Calculations on Sc2ZrPd2Pt (Immm) with HSE06 yield an electronic DOS in a window of about ±0.4 eV centered on the Fermi energy of 0.393 states/eV per atom and a max. Γ phonon freq. (computed cell) of 232.2 1/cm. Calculations on Cs2CdBr (Cmcm, No. 63) with PBEsol yield an electronic DOS in a window of about ±0.4 eV centered on the Fermi energy of 0.412 states/eV per atom, a G_VRH of 3.84 GPa, a Young's modulus E in the Hill approximation of 9.93 GPa, a max. Γ phonon freq. (computed cell) of 124.6 1/cm, a Poisson's ratio (Voigt–Reuss–Hill average) of 0.292 and a longitudinal sound speed in the polycrystalline material of 1.851 km/s. Calculations on Ta2Nb4Mo3W3 (Cm, No. 8) with rev-vdW-DF2 yield an electronic DOS in a window of about ±0.4 eV centered on the Fermi energy of 0.743 states/eV per atom. With HSE06, we obtain for ScAl3 (scandium trialuminide) (R-3m, No. 166) an electronic DOS in a window of about ±0.4 eV centered on the Fermi energy of 0.266 states/eV per atom. Calculations on Sn7Ge4Si (P3m1, No. 156) ((0001) plane strained biaxially by +0.8%) with WC yield an electronic DOS in a window of about ±0.4 eV centered on the Fermi energy of 0.120 states/eV per atom. With HSE12s, we obtain for ScAlRu2 (Fm-3m, No. 225) an electronic DOS in a window of about ±0.4 eV centered on the Fermi energy of 0.652 states/eV per atom. With HSEsol, we obtain for ordered ScZn0.75Cd0.25Sn (Imm2, No. 44) an electronic DOS in a window of about ±0.4 eV centered on the Fermi energy of 0.334 states/eV per atom. Calculations on MnPt5 (P2/m, No. 10) with vdW-DF-cx yield an electronic DOS in a window of about ±0.4 eV centered on the Fermi energy of 0.999 states/eV per atom, a spin polarisation near the Fermi level of 21.52 % and a largest local spin magnetic moment μ_spin of 3.868 μ_B.